Crystal, Symmetry, Case, Functional, Remark, Result
Sn2InPtBa, Imm2, -, GGA-PBEsol, without LO-TO splitting, maximum zone-center phonon frequency (no LO-TO splitting) 179 1/cm
Na3Ag2AuF6, C2/m, -1.6% biaxial strain in the (001) plane, r2SCAN meta-GGA, -, longest center-to-vertex distance in the Ag coordination polyhedron 2.076 angstrom; relative change in the (001) interplanar spacing 0.739 %
La2Ru2GeSi, P4mm, at 4 GPa, PET-OMAD-S (machine-learned potential), without LO-TO splitting, maximum zone-center phonon frequency (no LO-TO splitting) 350 1/cm
Na2ZnSiS2Se2, Fmm2, "+2.4% biaxial strain in the (010) plane, other dimensions held", GGA-PBEsol, -, "calculated direct gap Eg,dir 1.382 eV"
PtHfLi4O6, C2, -, r2SCAN meta-GGA, -, mean interatomic distance between platinum and its 6 nearest neighbouring atoms 2.044 angstrom; mean interatomic distance between hafnium and its 6 nearest neighbouring atoms 2.089 angstrom
SiCN2, Pmn2_1, "(001)-plane biaxial strain: +3%, cell clamped out of plane", DD-r2SCANH, -, "calculated direct gap Eg,dir 3.604 eV"
Pt2Mo2Se7Te, P3m1, -, rVV10, -, density of states N(E) averaged over approximately EF ± 0.4 eV 0.608 states/eV per atom; Voigt–Reuss–Hill shear modulus 19.65 GPa; Hill-averaged Young's modulus 50.90 GPa; elastic stiffness constant C11 106.0 GPa; elastic stiffness constant C12 31.93 GPa; elastic stiffness constant C13 28.42 GPa
AsPO2F6, P-1, at 2 GPa, HSE06+D3(BJ), -, wavenumber of the lowest-lying optical phonon at the Brillouin zone centre (negative if imaginary) 47.53 1/cm